Formula	Symmetry	Theory	Remark	Result
Y2S2Te	Immm	PBEsol	doubtful: it relaxed to a cell whose proportions differ from the given one's by over 8%	isotropic shear modulus μ (Hill approximation) 23.30 GPa; VRH Young's modulus 60.44 GPa; Poisson's ratio (Hill) 0.297; polycrystalline longitudinal elastic wave velocity v_l 4.376 km s⁻¹; shear sound speed (polycrystalline) 2.352 km s⁻¹; θ_D from the mean sound velocity 254.1 K
Nb2PtAl3	#194	PET-MAD-S 1.6 (machine-learned potential)	-	isotropic shear modulus μ (Hill approximation) 110.1 GPa; VRH Young's modulus 270.8 GPa; elastic stiffness c11 302.4 GPa; elastic stiffness c12 74.19 GPa; elastic stiffness c13 97.02 GPa; elastic stiffness c33 371.4 GPa
BeCd3Te3Se	R3m	HSE06	-	isotropic shear modulus μ (Hill approximation) 19.44 GPa; VRH Young's modulus 51.21 GPa; E_mix (ref. BeCd3Se4 and BeCd3Te4, both P-43m) 12.70 meV per atom; Poisson's ratio (Hill) 0.317; polycrystalline longitudinal elastic wave velocity v_l 3.604 km s⁻¹; shear sound speed (polycrystalline) 1.865 km s⁻¹
SrCaS4	#125	PBEsol	-	isotropic shear modulus μ (Hill approximation) 34.74 GPa; VRH Young's modulus 86.86 GPa; elastic stiffness c11 96.28 GPa; elastic stiffness c12 60.69 GPa; elastic stiffness c13 27.13 GPa; elastic stiffness c33 102.0 GPa